First-principles data

At the mTASK level, Si substituting for Al (site 2 of 4) in GaAl7P8 (P-42m) (1 in 14) (remark: doubtful) shows a total magnetic moment per cell of 0.476 μ_B and a largest atomic spin magnetic moment of 0.063 μ_B.
According to PBEsol, Sb substituting for S (site 5 of 8) in CdHg2Zn5S8 (P3m1) (1 in 24) has a ΔE_sub of 2.9 eV.
At the PBEsol level, a neutral Hf-on-As antisite defect (Hf_As) (next to 2 Hf, 4 Pd and 2 Ti) in Pd4TiHf2As4 (No. 1) (33-atom cell, from the pure elements) shows a formation energy of 0.8 eV.
According to HSE06, the (110) surface of TiIrO4 (I41md) (9.3 Å film) has a calculated electronic band gap of 0.5 eV.
At the r²SCAN level, a (110) film of CuCo4 (about 12 Å thick ({210} on the underlying cubic axes), with Pt for the outermost Co) shows a net magnetization of 1.3 μB per atom.
At the r²SCAN level, YAuAgIn (Imm2) shows a Debye temperature from elastic constants of 189.8 K.
According to HSE12s, a (0001) film of Ag2Pt3 (about 12 Å thick, with Ni for the outermost Pt) (remark: doubtful: the run may have ended in a false, metastable or unconverged electronic or spin state) has a net magnetization of 0.4 μB per atom.
According to r²SCAN, CoRu2 (No. 164) (remark: doubtful) has a formation energy from the elements of 0.2 eV/atom.
At the LDA level, the (100) surface of D023 ZrAl3 (I4/mmm) (4.0 Å film) shows a N(E) within ~0.2 eV of EF of 0.644 states/eV per atom.
According to HSE06, Mo2VNbF12 (No. 139) (remark: not the ground state) has a largest atomic spin magnetic moment of 2.661 μ_B.
According to PBEsol, Co replacing Rh (Co_Rh) in a sheet of AlRhCl6 (1 in 4) has an ionisation energy of 6.8 eV.
According to r²SCAN, TiLi2O3(0 1 0) (No. 15) (4.3 Å film) has a γ_surf of 2.5 J/m2.
At the PBEsol level, Ca3Sr2Ba (No. 123) shows a bulk elastic modulus of 14 GPa.
At the HSE06 level, the (10-10) surface of La3RhIn3Sn2 (P-62m) (19.9 Å film) shows a calculated electronic band gap of 0.0 eV.
At the PET-OMat-S (machine-learned potential) level, TiZr2N (No. 194) shows a polycrystalline shear modulus in the Voigt-Reuss-Hill approximation of 61.61 GPa, a Hill-averaged Young's modulus of 157.8 GPa, a second-order elastic constant C11 of 231.2 GPa, a second-order elastic constant C12 of 90.22 GPa, a second-order elastic constant C13 of 55.48 GPa and a second-order elastic constant C33 of 218.9 GPa.
According to HSE06, Cu replacing Ru (Cu_Ru) in RuCrTa2 (No. 225) (1 in 8) has a N(E) within ~0.4 eV of EF of 0.211 states/eV per atom.
According to PBEsol, a neutral Au-on-Ti antisite (next to 4 Au and 8 Ti) in Ti4AuAg (P4/mmm) (24-atom cell) has a N(E) within ~0.4 eV of EF of 0.856 states/eV per atom.
According to AM05, a neutral Mg-site vacancy (V_Mg) (site 2 of 2) in SnMg2SiN4 (No. 4) (32-atom cell) has a total magnetic moment per cell of 2 μ_B and a largest atomic spin magnetic moment of 0.407 μ_B.
At the MACE-MPA-0 (machine-learned potential) level, AgCuB2S4 (No. 82) shows a polycrystalline shear modulus in the Voigt-Reuss-Hill approximation of 32.88 GPa, a Hill-averaged Young's modulus of 88.81 GPa, a maximum phonon frequency at Γ (simulation cell) of 570.6 cm⁻¹, an excess enthalpy over a mechanical mixture of I-42d CuBS2 and I-42d AgBS2 of 23.23 meV per atom, a polycrystalline Poisson's ratio ν (Hill average) of 0.350 and a longitudinal sound velocity vl (polycrystalline) of 5.726 km/s.
According to r²SCAN, Ta replacing Zr (Ta_Zr) in Al5CuZr2 (No. 55) (1 in 8) has a ΔE_sub of 1.0 eV.
According to r²SCAN, a neutral N vacancy (next to 3 Hf and 2 Zr) in Hf2ZrN4 (Cmcm) (42-atom cell) has a mean radial shift ⟨Δr⟩ of the defect's first neighbours (negative if inward) of 0.085 Å and a maximum host-atom displacement of 0.109 Å.
According to r2SCAN+rVV10+SOC, the (11-20) surface of MgPb2SSe2 (P3m1) (10.2 Å film) (remark: doubtful: it includes the strain energy of another functional's geometry) has a γ_surf of 0.5 J/m2.
At the PET-OMat-S (machine-learned potential) level, Cu replacing Pd (Cu_Pd) in NiPd2Pt2Co3 (No. 115) (1 in 8) shows a ΔE_sub of 0.1 eV.
According to r²SCAN, Ni3CoFe(1 0 0) (No. 107) (7.4 Å film) has a N(E) within ~0.2 eV of EF of 0.866 states/eV per atom, a spin polarization near the Fermi level of -63.62 % and a largest atomic spin magnetic moment of 3.126 μ_B.